Computed values

Crystal, Space group, System, Functional, Remark, Log10 of the vacancies per host atom needed to trap half of the F (100 °C), Log10 of the vacancies per host atom needed to trap half of the F (400 °C), Log10 of the vacancies per host atom needed to trap half of the F (800 °C)
Al3Ru2, #139, F bound to the Ru vacancy, r²SCAN+rVV10 on rescaled r²SCAN geometries, not checked against measurements, -43.0, -23.9, -15.0
RuAl, Pm-3m, F trapped at a vacancy of Ru, RPBE on rescaled r²SCAN geometries, not checked against measurements, -40.6, -22.9, -14.7
W, Pm-3n, "F trapped at a vacancy, the lowest of the inequivalent W sites", RPBE on rescaled r²SCAN geometries, not checked against measurements, -45.8, -25.6, -16.2
TaSi2, #180, F bound to the Si vacancy, r²SCAN+rVV10 on rescaled r²SCAN geometries, not checked against measurements, -38.6, -21.6, -13.7
Ti2N, #136, F bound to the N vacancy, r2SCAN, not checked against measurements, -9.7, -5.3, -3.2
TiSi2, #63, F bound to the Ti vacancy, r²SCAN+rVV10 on rescaled r²SCAN geometries, not checked against measurements, -25.3, -14.3, -9.2
Pt, #225, F at a vacancy trap site, r²SCAN+rVV10 on rescaled r²SCAN geometries, "not checked against measurements; run without spin, though r2SCAN would give the crystal moments", -39.2, -22.1, -14.2
AuAl2, Fm-3m, F trapped at a vacancy of Au, RPBE on rescaled r²SCAN geometries, not checked against measurements, -21.9, -12.2, -7.7
TiAl, P4/mmm, F trapped at a vacancy of Ti, RPBE on rescaled r²SCAN geometries, "not checked against measurements; run without spin, though r2SCAN would give the crystal moments", -15.8, -9.3, -6.2
Al3Sc, Pm-3m, F trapped at a vacancy of Al, r²SCAN+rVV10 on rescaled r²SCAN geometries, not checked against measurements, -17.2, -9.8, -6.3
CoSi, P213, F trapped at a vacancy of Si, r²SCAN+rVV10 on rescaled r²SCAN geometries, not checked against measurements, -48.2, -27.0, -17.2
Mo, #229, F at a vacancy trap site, r²SCAN+rVV10 on rescaled r²SCAN geometries, not checked against measurements, -49.1, -27.6, -17.7
Pd2Si, #189, "F bound to the Pd vacancy, lowest-energy Pd site", r²SCAN+rVV10 on rescaled r²SCAN geometries, not checked against measurements, -14.0, -8.2, -5.5